Q: What does ωB97M-V with measured sublimation enthalpies and rev-vdW-DF2's formation energy of the solid give for the reaction Sc(N(CH3)2)3(g) + SiH4(g) → ScSi(s) + 3 CH3NCH2(g) + 7/2 H2(g) (remark: this method missed its lab check)?
A: The reaction enthalpy at 298 K is 2.07 eV.

Q: What does DFT (r2SCAN) give for ZnTe (F-43m) with Li replacing 3.12% of the Zn atoms (5.6×10²⁰ cm⁻³) (periodic doping with neutral atoms, cell held at the pristine r2SCAN+rVV10 size and shape) (remark: the same calculation in HSE06 missed its lab check)?
A: The change from spin-orbit coupling in the optical effective mass (undoped host with as many holes in rigid bands) is 13 %.

Q: What does r2SCAN+rVV10 give for the reaction CH3* → CH3(g) (desorption of a radical) at a surface As atom on otherwise clean AlAs(001)-c(4×4)β (a neighbouring As bears nothing, the dimer is the middle one of its block, 1.28 nm² cell)?
A: The length of the As-C bond before it breaks is 1.96 Å.

Task: estimate the r2SCAN+rVV10 result for the band of the Si-O stretch of OH bonded to Si (one mode per cell) at the reacting site after the step Hf-O-H* + Hf(NMe2)4 → Hf-O-Hf(NMe2)3* + HNMe2 (earlier: HfCl4 binds at O-H and loses Cl as HCl, then H2O replaces the grafted group's Cl with OH, releasing HCl (three times)) on α-cristobalite SiO2(101) with 4.9 single silanols per nm² (1.6 nm² cell) (remark: the product may have lower forms).
Answer: mean length of the stretching bonds 1.603 Å and Cartesian force constant between the bond's two atoms (along the bond) 29.3 eV/Å²

Q: What does r2SCAN ΔSCF on r2SCAN+rVV10 geometries give for a Cl atom (in Cl3Hf; bonded to Hf, and to Ga of the surface; one of 2 alike) of reacted HfCl4 (split into Cl3Hf (on Ga and O) and Cl (on Ga)) on bare (010) β-Ga$_{2}$O$_{3}$ (surface coverage 0.73 nm⁻²) (remark: not checked against measurements; the surface is metastable, as it has a lower form; other products may be lower)?
A: The core-level Cl 2p3/2 binding-energy shift (relative to Cl bonded to Hf in gaseous HfCl4) is -1.42 eV, the initial-state part of the Cl 2p3/2 shift (relative to Cl bonded to Hf in gaseous HfCl4) is -0.21 eV and the final-state (screening) part of the Cl 2p3/2 shift (relative to Cl bonded to Hf in gaseous HfCl4) is -1.21 eV.

Q: What does hybrid DFT (HSE06) give for Ta replacing Hf adjacent to Ba replacing Hf in m-HfO$_{2}$ (charge 0, spin 1/2, about C1 symmetry, nucleus: Hf with 7 O at 1.97 to 2.45 Å, 2.27 Å from the atom with the most spin) (remark: this charge is never the stable one)?
A: The net spin on the atom (in its Voronoi cell) is -0.013 electrons, the net s spin on the atom (in its PAW sphere) is -0.001 electrons, the net p spin on the atom (in its PAW sphere) is -0.001 electrons and the net d spin on the atom (in its PAW sphere) is -0.012 electrons.

Task: estimate the DFT (r2SCAN) result for fcc Rh Σ3(112)[1$\bar{1}$0] symmetrical tilt grain boundary with Pt solute (one solute per 0.71 nm² of boundary area) (remark: only its sign was checked against measurements).
Answer: Rice-Wang change in the work of separation per solute atom (negative if embrittling) (solute left where the cleavage finds it) -0.17 eV and change in the work of separation per area (solute left where the cleavage finds it) -0.04 J/m²

Task: estimate the RPBE ΔSCF on r2SCAN+rVV10 geometries result for a Cl atom (bonded to Si) of intact adsorbed Si(nPr)Cl3 on pristine W(110) (surface coverage 0.88 nm⁻²) (remark: not checked against measurements; at best metastable, as a reacted form is lower; a charge-transfer final state, so the main line may lie higher).
Answer: core-level Cl 2p3/2 binding-energy shift (relative to Cl bonded to Si in gaseous Si(nPr)Cl3, after adding the adsorbate-free surface's work function) -0.76 eV

Q: What does hybrid DFT (HSE06) give for interstitial fluorine near the interface between amorphous HfO$_{2}$ and the underlying amorphous InGaZn$_{4}$O$_{7}$ (0.4 Å inside a-InGaZn$_{4}$O$_{7}$ from interface 2, Hf coordination number 2 (q = +1) and 1 (q = -1)) (remark: one site in one model; the defect moves or rebonds away from this site)?
A: The net spin moment (charge state 0) is 1 μB, the length of the F atom's shortest bond, to Hf (charge state 0) is 2.080 Å, the intrinsic atomic orbital (IAO) charge of the F atom (charge state 0) is -0.54 e and the largest Hirshfeld spin of one atom, on O (charge state 0) is 0.63 μB.

Task: estimate the LC-ωPBE-D3(BJ)/SMD//B3LYP-D4 result for SiF$_{3}$-SiH$_{3}$ + OH⁻ + N(CH$_{3}$)$_{4}$⁺ (aqueous Si–Si cleavage, Si cluster model) (explicit solvation by 3 extra waters, 1 molar etchant in preassociated form, associative channel) (remark: this method missed its lab check).
Answer: Gibbs energy barrier at 25 °C (largest rise from the reactants or any minimum reached first) 94.0 kJ/mol and log10 of the Eyring rate per bond in s⁻¹ (25 °C, 1 mol/L of preassociated etchant) -3.7

Q: What does r2SCAN+rVV10 give for a 180° domain wall on the (110) plane of Pca2_1 Hf$_{0.5}$Zr$_{0.5}$O$_{2}$ (with the tetragonal pattern kept and the polar layers in register, cations ordered in planes that alternate along c) (remark: not checked against measurements)?
A: The calculated band gap (of a single domain, on the supercell's k-mesh) is 4.52 eV, the calculated band gap (with the walls, on the supercell's k-mesh) is 4.37 eV, the valence band edge relative to a single domain's is 0.14 eV and the conduction band edge relative to a single domain's is -0.01 eV.

Task: estimate the rev-vdW-DF2 result for the reaction CH2CHCC* → CHCHCC* + H* on Al-terminated Ni2Al3(10-11).
Answer: C-H distance in the transition state (breaking bond) 1.84 Å, magnitude of the transition state's imaginary frequency (rigid slab) 787 cm-1, net Bader charge on the adsorbate in the transition state -3.73 e and zero-point correction to the forward barrier -0.19 eV